Computed values

Task: estimate the ωB97M-V//ωB97X-D3(BJ) result for the gas-phase ion-pair formation e⁻ + CuCp(C2H4) → Cu(C2H4)⁺ + Cp⁻ + e⁻ (remark: not checked against measurements).
Answer: thermodynamic threshold (T = 0 K) 7.81 eV

Task: estimate the r²SCAN result for interstitial H in β-Si3N4 (P63/m) (net spin 0 μB at charge +1 and 1 μB at charge 0, in a metastable form at charge +1) (remark: a lower electronic state was found; one charge is never the lowest (negative U); from an extrapolated curve; such values missed their lab check).
Answer: relaxation energy in charge state 0, from the equilibrium geometry of charge state +1 2.53 eV

Q: What does r²SCAN give for Bi-doped 3C-SiC (F-43m) with 3.12% of the Si sites substituted (1.5×10²¹ cm⁻³) (periodic array of neutral dopants, at the undoped r2SCAN lattice, no spin-orbit coupling) (remark: not checked against measurements)?
A: The height of the Fermi level above the conduction band bottom for rigid-band doping of the pure crystal to the same free-electron density is 0.643 eV and the D(E_F) for rigid bands of the pure host at matched electron density is 4e+21 per eV per cm³.

Q: What does rev-vdW-DF2//r2SCAN+rVV10 give for HfBr4 adsorbed on Si0.5Ge0.5(100)-(2×1), with one H on each dimer atom (coverage 0.82 per nm², intact) (remark: not checked against measurements; one random arrangement of the alloy)?
A: The E_slab+ads − E_slab − E_ads,free is -0.47 eV.

Q: What does DD-PBE0 give for Cl on O's site in amorphous In-Ga-Zn oxide (In:Ga:Zn = 1:4:1) (at an O site originally bonded to Ga at 1.91 Å, Zn at 1.92 Å, In at 2.44 Å) (remark: a learned potential made the glass; not checked against measurements; one site in one model; includes a lasting rearrangement of the glass)?
A: The transition level ε(+/-) measured down from the CBM is -0.62 eV.

Q: What does transition-state theory on rev-vdW-DF2//r2SCAN+rVV10 give for the reaction O-H* + RuO4 → O-RuO3(OH)* on amorphous WO3 with 4.1 OH per nm² (a model of tungsten's native oxide) (1.46 nm² cell, gas at 10 Pa) (remark: this method missed its lab check on sticking probabilities; a lower path may exist; one patch of a glass that a learned potential made; the product can fall back, so it assumes a further step that takes 1 s; the product isn't quite the equation's; with estimated vibrations)?
A: The log10(r_net / s⁻¹) per site at 150 °C, competing reactions neglected is -17.3, the log10(r_net / s⁻¹) per site at 250 °C, competing reactions neglected is -16.2, the log10(r_net / s⁻¹) per site at 350 °C, competing reactions neglected is -15.5 and the log10(r_net / s⁻¹) per site at 450 °C, competing reactions neglected is -14.9.

Q: What does HSE give for Ge substituting for Zr in m-ZrO₂ (charge -1, spin 1/2, about C1 symmetry, nucleus: Ge with 3 O at 1.84 to 1.87 Å, part of the defect and with the most spin) (remark: this charge is never the stable one; the isotropic part lacks core polarization)?
A: The ⁷³Ge A-tensor principal component with the smallest absolute value is -1057 MHz, the ⁷³Ge principal hyperfine coupling constant of intermediate magnitude is -1058 MHz and the ⁷³Ge principal hyperfine coupling constant (largest in magnitude) is -1105 MHz.

Q: What does HSE06 on r2SCAN geometries give for a Ga atom (bonded to 5 O; 2.60 Å from the defect) at interstitial H (charge +1; as a hydroxyl; nearest metals Ga at 2.4 Å, Ga at 2.6 Å, Ga at 2.6 Å, Ga at 3.1 Å and Ga at 3.4 Å) in amorphous form of Ga₂O₃ (remark: such values missed their lab check; a learned potential made the glass; includes a lasting rearrangement of the glass)?
A: The ⁷¹Ga NMR quadrupolar coupling parameter C_Q is -21.8 MHz.

Task: estimate the r2SCAN+rVV10 result for a rearranged configuration of F-bearing a-HfO₂ after F-for-O substitution (2.5 O nm⁻², 2 F per O) (1.20 nm² cell) (remark: a rebuilt layer, which a real surface needn't reach; one patch of a glass that a learned potential made; the slab may be too thin).
Answer: E_HOMO of the slab's top half (vs. vacuum level) -8.88 eV and E_LUMO − E_vac for the upper half of the slab -3.62 eV

Q: What does HSE06 on r2SCAN geometries give for Bi-substituted Ge (Fd-3m, dopant site fraction 3.12%, dopant density 1.4×10²¹ cm⁻³) (periodic array of neutral dopants, at the undoped r2SCAN lattice, no spin-orbit coupling, conduction band edge taken at L) (remark: not checked against measurements; the Fermi level is uncertain; the sampled k-points may miss some valleys)?
A: The electron Fermi energy referenced to the conduction band edge is 0.479 eV.

Q: What does r2SCAN ΔSCF give for C on S's site next to F on S's site in 2H-MoS2 (P63/mmc) (2H polytype, at the measured lattice, charge -1, atom: C with 3 Mo at 1.94 to 1.99 Å and 1 F at 2.51 Å, part of the defect) (remark: such values missed their lab check)?
A: The ΔE_B(C 1s) relative to C_S (q = -2) is 0.78 eV, the C 1s initial-state CLS vs. C_S (q = -2) is 0.60 eV and the final-state relaxation contribution to the C 1s BE shift (reference: C on the S sublattice at charge -2) is 0.18 eV.

Task: estimate the HSE result for a native Al interstitial in wurtzite AlN (charge 0, spin 1/2, about Cs symmetry, nucleus: N with 5 Al at 1.85 to 2.11 Å, 3.26 Å from the atom with the most spin).
Answer: isotropic hyperfine parameter A_iso of ¹⁴N 29.6 MHz, dipolar hyperfine coupling T of ¹⁴N (A∥ = A_iso + 2T) 2.79 MHz, ¹⁴N quadrupole coupling constant e²qQ/h -1.86 MHz, asymmetry parameter η 0.37, local spin population from Voronoi analysis 0.067 electrons and s-orbital spin population in the atom's PAW sphere 0.010 electrons